Formula; Symmetry; Theory; Formation enthalpy [eV/atom]
Ag5Te2Se; C2/c; r2SCAN+rVV10; 0.00